the water-phase oxidation of Ge-H in the SiGe model cluster GeH2(SiH3)-H by peroxyacetic acid with HF (microsolvated by 3 additional waters, 1 M etchant with its components preassociated, oxidation in a single step) was studied in ωB97M-V/SMD//B3LYP-D4 (remark: this method missed its lab check; B3LYP-D4 and ωB97M-V disagree, so the saddle may be misplaced; probably too high, as this functional overestimates saddles with a long O-O bond; ωB97M-V's barriers for Ge and SiGe are far above those from measured etch rates), where its gas-phase electronic contribution to the activation free energy at 25 °C equals 93.6 kJ mol⁻¹, its continuum solvation contribution to ΔG‡ at 25 °C equals 2.0 kJ mol⁻¹, its ZPE contribution to ΔG‡ at 25 °C equals -6.8 kJ mol⁻¹, its ΔH_therm contribution to ΔG‡(25 °C) equals 3.7 kJ mol⁻¹ and its activation entropy term −TΔS‡ at 25 °C equals 38.2 kJ mol⁻¹. Within ωB97M-V/SMD//B3LYP-D4, the aqueous cleavage of the Si-Si bond of SiH3-SiH3 (a cluster model of silicon) by NH2O⁻ (3 further explicit waters, etchant at 1 mol/L, associative path) (remark: this method missed its lab check) is found to have a gas-phase electronic contribution to the activation free energy at 25 °C of -50.0 kJ mol⁻¹, a continuum solvation contribution to ΔG‡ at 25 °C of 47.7 kJ mol⁻¹, a ZPE contribution to ΔG‡ at 25 °C of -2.7 kJ mol⁻¹, a ΔH_therm contribution to ΔG‡(25 °C) of 2.1 kJ mol⁻¹ and an activation entropy term −TΔS‡ at 25 °C of 41.6 kJ mol⁻¹. Within ωB97M-V/SMD//B3LYP-D4, the aqueous WO2(OH)-OWO2OH + H2O2 reaction (W–O cleaved, etchant O–O bond preserved, WO3 cluster model) (pathway with the entering group first bound to the metal, at 1 M etchant with 3 more explicit waters) (remark: this method missed its lab check; the metal has fewer neighbors than in many solids, so may react far more easily than its film; the metal may hold too few waters; ωB97M-V's barriers on metals are below measured ones; forms with a further bridge, which can be much lower, were left out) is found to have a gas-phase electronic contribution to the activation free energy at 25 °C of 179.0 kJ mol⁻¹, a continuum solvation contribution to ΔG‡ at 25 °C of -114.8 kJ mol⁻¹, a ZPE contribution to ΔG‡ at 25 °C of -7.6 kJ mol⁻¹, a ΔH_therm contribution to ΔG‡(25 °C) of -3.2 kJ mol⁻¹ and an activation entropy term −TΔS‡ at 25 °C of 4.9 kJ mol⁻¹. Within ωB97M-V/SMD//B3LYP-D4, the reaction in water in which H2O2, acting with HCl, oxidizes the Ge–Si bond of GeH2(OH)-SiH3 (a molecular model of SiGe) (3 additional explicit water molecules, 1 M preassociated etchant, stepwise oxidation) (remark: this method missed its lab check; ωB97M-V's barriers for Ge and SiGe are far above those from measured etch rates) is found to have a gas-phase electronic contribution to the activation free energy at 25 °C of 4.8 kJ mol⁻¹, a continuum solvation contribution to ΔG‡ at 25 °C of 35.7 kJ mol⁻¹, a ZPE contribution to ΔG‡ at 25 °C of -1.0 kJ mol⁻¹, a ΔH_therm contribution to ΔG‡(25 °C) of 1.5 kJ mol⁻¹ and an activation entropy term −TΔS‡ at 25 °C of 46.2 kJ mol⁻¹. Within ωB97M-V/SMD//B3LYP-D4, the aqueous oxidation of the Si-Si bond of SiH3-SiH3 (a cluster model of silicon) by H2O2 with HCl (3 additional explicit water molecules, 1 M preassociated etchant, stepwise oxidation) (remark: this method missed its lab check; the vibrations don't confirm a saddle) is found to have a gas-phase electronic contribution to the activation free energy at 25 °C of 224.6 kJ mol⁻¹, a continuum solvation contribution to ΔG‡ at 25 °C of -131.3 kJ mol⁻¹, a ZPE contribution to ΔG‡ at 25 °C of -1.6 kJ mol⁻¹, a ΔH_therm contribution to ΔG‡(25 °C) of 0.7 kJ mol⁻¹ and an activation entropy term −TΔS‡ at 25 °C of 42.1 kJ mol⁻¹. the aqueous cleavage of the Si-N bond of Si(NHSiH3)2(NH2)-NHSiH3 (a cluster model of silicon nitride) by water (helped by NH3) (3 further explicit waters, etchant at 1 mol/L, associative path) was studied in ωB97M-V/SMD//B3LYP-D4 (remark: this method missed its lab check; ωB97M-V's Si-N barriers are far below those from measured etch rates), where its gas-phase electronic contribution to the activation free energy at 25 °C equals 22.4 kJ mol⁻¹, its continuum solvation contribution to ΔG‡ at 25 °C equals -25.8 kJ mol⁻¹, its ZPE contribution to ΔG‡ at 25 °C equals 9.9 kJ mol⁻¹, its ΔH_therm contribution to ΔG‡(25 °C) equals -6.2 kJ mol⁻¹ and its activation entropy term −TΔS‡ at 25 °C equals 69.7 kJ mol⁻¹. the cleavage of the Si–Cl bond in Si(SiH3)3–Cl (a cluster model of halogen-etched silicon) by HF in aqueous solution (no extra explicit waters, [etchant] = 1 mol/L, direct path with no adduct formed) was studied in ωB97M-V/SMD//B3LYP-D4 (remark: this method missed its lab check), where its gas-phase electronic contribution to the activation free energy at 25 °C equals 109.3 kJ mol⁻¹, its continuum solvation contribution to ΔG‡ at 25 °C equals 11.0 kJ mol⁻¹, its ZPE contribution to ΔG‡ at 25 °C equals 2.1 kJ mol⁻¹, its ΔH_therm contribution to ΔG‡(25 °C) equals -2.1 kJ mol⁻¹ and its activation entropy term −TΔS‡ at 25 °C equals 32.1 kJ mol⁻¹. the aqueous cleavage of the Ge-Si bond of GeH2(SiH3)-SiH3 (a cluster model of SiGe) by HF2⁻ (2 further explicit waters, etchant at 1 mol/L, direct path with no adduct) was studied in ωB97M-V/SMD//B3LYP-D4 (remark: this method missed its lab check; ωB97M-V's barriers for Ge and SiGe are far above those from measured etch rates), where its gas-phase electronic contribution to the activation free energy at 25 °C equals 73.0 kJ mol⁻¹, its continuum solvation contribution to ΔG‡ at 25 °C equals 43.7 kJ mol⁻¹, its ZPE contribution to ΔG‡ at 25 °C equals -5.8 kJ mol⁻¹, its ΔH_therm contribution to ΔG‡(25 °C) equals 4.3 kJ mol⁻¹ and its activation entropy term −TΔS‡ at 25 °C equals 40.3 kJ mol⁻¹. Within ωB97M-V/SMD//B3LYP-D4, Ge–Si bond oxidation in Ge(SiH3)2(OH)-SiH3 (SiGe cluster model) by aqueous H2O2 (3 extra explicit H2O, [etchant] = 1 M, multistep oxidation pathway) (remark: this method missed its lab check; ωB97M-V's barriers for Ge and SiGe are far above those from measured etch rates) is found to have a gas-phase electronic contribution to the activation free energy at 25 °C of 13.6 kJ mol⁻¹, a continuum solvation contribution to ΔG‡ at 25 °C of 6.3 kJ mol⁻¹, a ZPE contribution to ΔG‡ at 25 °C of 5.7 kJ mol⁻¹, a ΔH_therm contribution to ΔG‡(25 °C) of -3.3 kJ mol⁻¹ and an activation entropy term −TΔS‡ at 25 °C of 59.8 kJ mol⁻¹. the reaction in water in which H2O2, acting with HF, oxidizes the Ge–Si bond of Ge(SiH3)3-SiH3 (a molecular model of SiGe) (3 additional explicit water molecules, 1 M preassociated etchant, stepwise oxidation) was studied in ωB97M-V/SMD//B3LYP-D4 (remark: this method missed its lab check; ωB97M-V's barriers for Ge and SiGe are far above those from measured etch rates), where its gas-phase electronic contribution to the activation free energy at 25 °C equals 103.4 kJ mol⁻¹, its continuum solvation contribution to ΔG‡ at 25 °C equals -33.5 kJ mol⁻¹, its ZPE contribution to ΔG‡ at 25 °C equals -3.7 kJ mol⁻¹, its ΔH_therm contribution to ΔG‡(25 °C) equals 0.7 kJ mol⁻¹ and its activation entropy term −TΔS‡ at 25 °C equals 51.6 kJ mol⁻¹. the H3PO4-promoted aqueous hydrolysis of SiH3-H at the Si-H bond (reactants plus 3 explicit H2O, etchant conc. 1 M, direct non-adduct route) was studied in ωB97M-V/SMD//B3LYP-D4 (remark: this method missed its lab check), where its gas-phase electronic contribution to the activation free energy at 25 °C equals 89.2 kJ mol⁻¹, its continuum solvation contribution to ΔG‡ at 25 °C equals -0.8 kJ mol⁻¹, its ZPE contribution to ΔG‡ at 25 °C equals 0.3 kJ mol⁻¹, its ΔH_therm contribution to ΔG‡(25 °C) equals -3.2 kJ mol⁻¹ and its activation entropy term −TΔS‡ at 25 °C equals 44.8 kJ mol⁻¹. water-induced Si–H scission in the Si model cluster Si(SiH3)3-H under aqueous conditions (2 additional explicit water molecules, pure water, direct pathway without an adduct) was studied in ωB97M-V/SMD//B3LYP-D4 (remark: this method missed its lab check), where its gas-phase electronic contribution to the activation free energy at 25 °C equals 122.4 kJ mol⁻¹, its continuum solvation contribution to ΔG‡ at 25 °C equals -8.6 kJ mol⁻¹, its ZPE contribution to ΔG‡ at 25 °C equals -3.9 kJ mol⁻¹, its ΔH_therm contribution to ΔG‡(25 °C) equals -5.2 kJ mol⁻¹ and its activation entropy term −TΔS‡ at 25 °C equals 53.2 kJ mol⁻¹. Within ωB97M-V/SMD//B3LYP-D4, the aqueous cleavage of the Si-N bond of Si(NH2)3-NH2 (a cluster model of silicon nitride) by OH⁻ (no further explicit waters, etchant at 1 mol/L, associative path) (remark: this method missed its lab check; with so few waters the barrier may be far off; ωB97M-V's Si-N barriers are far below those from measured etch rates) is found to have a gas-phase electronic contribution to the activation free energy at 25 °C of -108.5 kJ mol⁻¹, a continuum solvation contribution to ΔG‡ at 25 °C of 152.4 kJ mol⁻¹, a ZPE contribution to ΔG‡ at 25 °C of 4.7 kJ mol⁻¹, a ΔH_therm contribution to ΔG‡(25 °C) of -2.7 kJ mol⁻¹ and an activation entropy term −TΔS‡ at 25 °C of 32.6 kJ mol⁻¹. Si–O bond cleavage in Si(OSiH3)F2-OSiH3 (a cluster model of SiO2) by H3PO4 in aqueous solution (1 additional explicit water molecule(s), etchant 1 mol/L, associative pathway) was studied in ωB97M-V/SMD//B3LYP-D4 (remark: this method missed its lab check), where its gas-phase electronic contribution to the activation free energy at 25 °C equals -8.1 kJ mol⁻¹, its continuum solvation contribution to ΔG‡ at 25 °C equals 4.9 kJ mol⁻¹, its ZPE contribution to ΔG‡ at 25 °C equals -2.3 kJ mol⁻¹, its ΔH_therm contribution to ΔG‡(25 °C) equals -3.6 kJ mol⁻¹ and its activation entropy term −TΔS‡ at 25 °C equals 64.6 kJ mol⁻¹. the aqueous cleavage of the Nb-N bond of NbO(OH)2-NHNbO(OH)2 (a cluster model of the oxidised surface of a nitride of Nb) by HF (3 further explicit waters, etchant at 1 mol/L, a path on which the metal first binds the new group) was studied in ωB97M-V/SMD//B3LYP-D4 (remark: this method missed its lab check; the metal has fewer neighbors than in many solids, so may react far more easily than its film; the metal may hold too few waters; ωB97M-V's barriers on metals are below measured ones; forms with a further bridge, which can be much lower, were left out), where its gas-phase electronic contribution to the activation free energy at 25 °C equals -8.9 kJ mol⁻¹, its continuum solvation contribution to ΔG‡ at 25 °C equals 51.8 kJ mol⁻¹, its ZPE contribution to ΔG‡ at 25 °C equals -12.1 kJ mol⁻¹, its ΔH_therm contribution to ΔG‡(25 °C) equals 0.3 kJ mol⁻¹ and its activation entropy term −TΔS‡ at 25 °C equals -1.8 kJ mol⁻¹. Si-C bond rupture in the SiF3-CF3 model cluster by HF2⁻(aq), representing a pristine or plasma-processed low-k film (3 extra explicit H2O, [etchant] = 1 M, associative pathway) was studied in ωB97M-V/SMD//B3LYP-D4 (remark: this method missed its lab check), where its gas-phase electronic contribution to the activation free energy at 25 °C equals 125.1 kJ mol⁻¹, its continuum solvation contribution to ΔG‡ at 25 °C equals -5.6 kJ mol⁻¹, its ZPE contribution to ΔG‡ at 25 °C equals -10.0 kJ mol⁻¹, its ΔH_therm contribution to ΔG‡(25 °C) equals 1.0 kJ mol⁻¹ and its activation entropy term −TΔS‡ at 25 °C equals -3.9 kJ mol⁻¹. the aqueous cleavage of the Ge-Ge bond of Ge(GeH3)2(OH)-GeH3 (a cluster model of germanium) by NH2O⁻ (3 further explicit waters, etchant at 1 mol/L, associative path) was studied in ωB97M-V/SMD//B3LYP-D4 (remark: this method missed its lab check; ωB97M-V's barriers for Ge and SiGe are far above those from measured etch rates), where its gas-phase electronic contribution to the activation free energy at 25 °C equals -39.1 kJ mol⁻¹, its continuum solvation contribution to ΔG‡ at 25 °C equals 68.4 kJ mol⁻¹, its ZPE contribution to ΔG‡ at 25 °C equals -5.0 kJ mol⁻¹, its ΔH_therm contribution to ΔG‡(25 °C) equals 0.4 kJ mol⁻¹ and its activation entropy term −TΔS‡ at 25 °C equals 54.1 kJ mol⁻¹. the aqueous cleavage of the Ge-Si bond of Ge(OH)3-SiH3 (a cluster model of SiGe) by acid hydrolysis with H3O⁺ (3 further explicit waters, etchant at 1 mol/L, dissociative path) was studied in ωB97M-V/SMD//B3LYP-D4 (remark: this method missed its lab check; probably too high, as the hydronium must stay beside the bond; ωB97M-V's barriers for Ge and SiGe are far above those from measured etch rates), where its gas-phase electronic contribution to the activation free energy at 25 °C equals 102.8 kJ mol⁻¹, its continuum solvation contribution to ΔG‡ at 25 °C equals 67.7 kJ mol⁻¹, its ZPE contribution to ΔG‡ at 25 °C equals 2.3 kJ mol⁻¹, its ΔH_therm contribution to ΔG‡(25 °C) equals -4.9 kJ mol⁻¹ and its activation entropy term −TΔS‡ at 25 °C equals 64.0 kJ mol⁻¹. Within ωB97M-V/SMD//B3LYP-D4, the aqueous cleavage of the Zr-N bond of ZrF3-NH2 (a cluster model of the oxidised surface of a nitride of Zr) by HF (3 further explicit waters, etchant at 1 mol/L, a path on which the metal first binds the new group) (remark: this method missed its lab check; the metal has fewer neighbors than in many solids, so may react far more easily than its film; the metal may hold too few waters; ωB97M-V's barriers on metals are below measured ones) is found to have a gas-phase electronic contribution to the activation free energy at 25 °C of 38.5 kJ mol⁻¹, a continuum solvation contribution to ΔG‡ at 25 °C of -16.5 kJ mol⁻¹, a ZPE contribution to ΔG‡ at 25 °C of 11.6 kJ mol⁻¹, a ΔH_therm contribution to ΔG‡(25 °C) of -5.1 kJ mol⁻¹ and an activation entropy term −TΔS‡ at 25 °C of 12.2 kJ mol⁻¹. the reaction Ge(GeH3)(OH)2-GeH3 + H2O (Ge-Ge cleavage, aqueous, Ge cluster model) (no extra explicit waters, [etchant] = 1 mol/L, direct path with no adduct formed) was studied in ωB97M-V/SMD//B3LYP-D4 (remark: this method missed its lab check; ωB97M-V's barriers for Ge and SiGe are far above those from measured etch rates), where its gas-phase electronic contribution to the activation free energy at 25 °C equals 150.3 kJ mol⁻¹, its continuum solvation contribution to ΔG‡ at 25 °C equals -16.0 kJ mol⁻¹, its ZPE contribution to ΔG‡ at 25 °C equals 4.2 kJ mol⁻¹, its ΔH_therm contribution to ΔG‡(25 °C) equals -2.1 kJ mol⁻¹ and its activation entropy term −TΔS‡ at 25 °C equals 26.8 kJ mol⁻¹. the cleavage by aqueous H3PO4 of the Si-O bond of the Si(OH)2-O unit in cyclic Si(OH)2O(SiH2O) (a model cluster for strained SiO2) (3 extra explicit H2O, [etchant] = 1 M, associative pathway) was studied in ωB97M-V/SMD//B3LYP-D4 (remark: this method missed its lab check), where its gas-phase electronic contribution to the activation free energy at 25 °C equals -154.4 kJ mol⁻¹, its continuum solvation contribution to ΔG‡ at 25 °C equals 108.9 kJ mol⁻¹, its ZPE contribution to ΔG‡ at 25 °C equals 10.5 kJ mol⁻¹, its ΔH_therm contribution to ΔG‡(25 °C) equals -4.2 kJ mol⁻¹ and its activation entropy term −TΔS‡ at 25 °C equals 63.0 kJ mol⁻¹. Within ωB97M-V/SMD//B3LYP-D4, water attack that cleaves the Ge–N bond of the oxidized germanium nitride surface model GeF3-NHGe(OH)3 in an aqueous medium (+3 explicit H2O, pure H2O, associative) (remark: this method missed its lab check) is found to have a gas-phase electronic contribution to the activation free energy at 25 °C of -14.0 kJ mol⁻¹, a continuum solvation contribution to ΔG‡ at 25 °C of 64.3 kJ mol⁻¹, a ZPE contribution to ΔG‡ at 25 °C of -6.6 kJ mol⁻¹, a ΔH_therm contribution to ΔG‡(25 °C) of -0.2 kJ mol⁻¹ and an activation entropy term −TΔS‡ at 25 °C of -1.1 kJ mol⁻¹. the wet-etch step in which aqueous OH⁻ breaks the Al-As bond of the AlAs cluster model Al(OH)2(H2O)-AsH2 (3 more waters included explicitly, 1 mol dm⁻³ etchant, proceeds by hydrolysis) was studied in ωB97M-V/SMD//B3LYP-D4 (remark: this method missed its lab check; the metal has fewer neighbors than in many solids, so may react far more easily than its film; the metal may hold too few waters; ωB97M-V's barriers on metals are below measured ones), where its gas-phase electronic contribution to the activation free energy at 25 °C equals 58.0 kJ mol⁻¹, its continuum solvation contribution to ΔG‡ at 25 °C equals -29.4 kJ mol⁻¹, its ZPE contribution to ΔG‡ at 25 °C equals -6.3 kJ mol⁻¹, its ΔH_therm contribution to ΔG‡(25 °C) equals -1.0 kJ mol⁻¹ and its activation entropy term −TΔS‡ at 25 °C equals 0.3 kJ mol⁻¹. the aqueous cleavage of the Si-N bond of Si(OSiH3)(NH2)2-NHSiH3 (a cluster model of silicon oxynitride) by HO2⁻ (keeping its O-O bond) (3 extra explicit H2O, [etchant] = 1 M, associative pathway) was studied in ωB97M-V/SMD//B3LYP-D4 (remark: this method missed its lab check; ωB97M-V's Si-N barriers are far below those from measured etch rates), where its gas-phase electronic contribution to the activation free energy at 25 °C equals -69.9 kJ mol⁻¹, its continuum solvation contribution to ΔG‡ at 25 °C equals 39.6 kJ mol⁻¹, its ZPE contribution to ΔG‡ at 25 °C equals 15.1 kJ mol⁻¹, its ΔH_therm contribution to ΔG‡(25 °C) equals -5.0 kJ mol⁻¹ and its activation entropy term −TΔS‡ at 25 °C equals 65.3 kJ mol⁻¹. Within ωB97M-V/SMD//B3LYP-D4, Hf–O bond cleavage in Hf(OH)3-OHf(OH)3 (a cluster model of HfO2) by F⁻ in aqueous solution (pathway with the entering group first bound to the metal, at 1 M etchant with 6 more explicit waters) (remark: this method missed its lab check; the metal has fewer neighbors than in many solids, so may react far more easily than its film; the metal may hold too few waters; ωB97M-V's barriers on metals are below measured ones; forms with a further bridge, which can be much lower, were left out) is found to have a gas-phase electronic contribution to the activation free energy at 25 °C of 13.6 kJ mol⁻¹, a continuum solvation contribution to ΔG‡ at 25 °C of 28.0 kJ mol⁻¹, a ZPE contribution to ΔG‡ at 25 °C of 1.0 kJ mol⁻¹, a ΔH_therm contribution to ΔG‡(25 °C) of -4.0 kJ mol⁻¹ and an activation entropy term −TΔS‡ at 25 °C of 8.8 kJ mol⁻¹. Si-N bond breaking by 2 HF (aqueous, Si3N4 cluster model Si(NHSiH3)(OH)2-NHSiH3) (reactants plus 3 explicit H2O, preformed etchant complex conc. 1 M, associative mechanism) was studied in ωB97M-V/SMD//B3LYP-D4 (remark: this method missed its lab check; ωB97M-V's Si-N barriers are far below those from measured etch rates), where its gas-phase electronic contribution to the activation free energy at 25 °C equals -16.3 kJ mol⁻¹, its continuum solvation contribution to ΔG‡ at 25 °C equals -12.9 kJ mol⁻¹, its ZPE contribution to ΔG‡ at 25 °C equals 16.6 kJ mol⁻¹, its ΔH_therm contribution to ΔG‡(25 °C) equals -0.7 kJ mol⁻¹ and its activation entropy term −TΔS‡ at 25 °C equals 56.8 kJ mol⁻¹. Within ωB97M-V/SMD//B3LYP-D4, the reaction in water in which H2O2, acting with HCl, oxidizes the Ge–Si bond of Ge(SiH3)3-SiH3 (a molecular model of SiGe) (microsolvated by 3 additional waters, 1 M etchant with its components preassociated, oxidation in a single step) (remark: this method missed its lab check; ωB97M-V's barriers for Ge and SiGe are far above those from measured etch rates) is found to have a gas-phase electronic contribution to the activation free energy at 25 °C of 63.9 kJ mol⁻¹, a continuum solvation contribution to ΔG‡ at 25 °C of 20.0 kJ mol⁻¹, a ZPE contribution to ΔG‡ at 25 °C of -1.2 kJ mol⁻¹, a ΔH_therm contribution to ΔG‡(25 °C) of 0.7 kJ mol⁻¹ and an activation entropy term −TΔS‡ at 25 °C of 53.7 kJ mol⁻¹. Within ωB97M-V/SMD//B3LYP-D4, the wet-etch step in which aqueous HF2⁻ breaks the Si-O bond of the SiO2 cluster model Si(OH)2F-OSiH3 (no further explicit solvent waters, etchant at 1 M, associative pathway) (remark: this method missed its lab check; with so few waters the barrier may be far off) is found to have a gas-phase electronic contribution to the activation free energy at 25 °C of 33.3 kJ mol⁻¹, a continuum solvation contribution to ΔG‡ at 25 °C of -11.0 kJ mol⁻¹, a ZPE contribution to ΔG‡ at 25 °C of 5.0 kJ mol⁻¹, a ΔH_therm contribution to ΔG‡(25 °C) of -3.5 kJ mol⁻¹ and an activation entropy term −TΔS‡ at 25 °C of 10.1 kJ mol⁻¹. Within ωB97M-V/SMD//B3LYP-D4, water-induced In–P bond scission in aqueous In(OH)2(H2O)-PH2 (a molecular model of InP) (hydrolysis pathway, in pure water, 4 extra water molecules treated explicitly) (remark: this method missed its lab check; the metal has fewer neighbors than in many solids, so may react far more easily than its film; the metal may hold too few waters; ωB97M-V's barriers on metals are below measured ones) is found to have a gas-phase electronic contribution to the activation free energy at 25 °C of 132.0 kJ mol⁻¹, a continuum solvation contribution to ΔG‡ at 25 °C of -21.9 kJ mol⁻¹, a ZPE contribution to ΔG‡ at 25 °C of -13.9 kJ mol⁻¹, a ΔH_therm contribution to ΔG‡(25 °C) of -3.2 kJ mol⁻¹ and an activation entropy term −TΔS‡ at 25 °C of 6.7 kJ mol⁻¹. the aqueous cleavage of the Si-Ge bond of SiH2(GeH3)-GeH3 (a cluster model of SiGe) by water (4 further explicit waters, in pure water, direct path with no adduct) was studied in ωB97M-V/SMD//B3LYP-D4 (remark: this method missed its lab check; ωB97M-V's barriers for Ge and SiGe are far above those from measured etch rates), where its gas-phase electronic contribution to the activation free energy at 25 °C equals 140.6 kJ mol⁻¹, its continuum solvation contribution to ΔG‡ at 25 °C equals -76.8 kJ mol⁻¹, its ZPE contribution to ΔG‡ at 25 °C equals 4.0 kJ mol⁻¹, its ΔH_therm contribution to ΔG‡(25 °C) equals -2.5 kJ mol⁻¹ and its activation entropy term −TΔS‡ at 25 °C equals 53.9 kJ mol⁻¹. the aqueous cleavage of the Si-N bond of Si(NHSiH3)2F-NHSiH3 (a cluster model of silicon nitride) by HCl (3 further explicit waters, etchant at 1 mol/L, its parts already together, associative path) was studied in ωB97M-V/SMD//B3LYP-D4 (remark: this method missed its lab check; ωB97M-V's Si-N barriers are far below those from measured etch rates), where its gas-phase electronic contribution to the activation free energy at 25 °C equals -70.8 kJ mol⁻¹, its continuum solvation contribution to ΔG‡ at 25 °C equals 67.3 kJ mol⁻¹, its ZPE contribution to ΔG‡ at 25 °C equals 5.3 kJ mol⁻¹, its ΔH_therm contribution to ΔG‡(25 °C) equals 6.1 kJ mol⁻¹ and its activation entropy term −TΔS‡ at 25 °C equals 40.4 kJ mol⁻¹. the aqueous cleavage of the Hf-O bond of Hf(OH)3-OAl(OH)2(H2O) (a cluster model of doped or mixed HfO2) by H3PO4 (pathway with the entering group first bound to the metal, at 1 M etchant with 3 more explicit waters) was studied in ωB97M-V/SMD//B3LYP-D4 (remark: this method missed its lab check; the metal has fewer neighbors than in many solids, so may react far more easily than its film; the metal may hold too few waters; ωB97M-V's barriers on metals are below measured ones; forms with a further bridge, which can be much lower, were left out), where its gas-phase electronic contribution to the activation free energy at 25 °C equals 16.6 kJ mol⁻¹, its continuum solvation contribution to ΔG‡ at 25 °C equals 24.8 kJ mol⁻¹, its ZPE contribution to ΔG‡ at 25 °C equals -2.3 kJ mol⁻¹ and its activation entropy term −TΔS‡ at 25 °C equals 4.6 kJ mol⁻¹.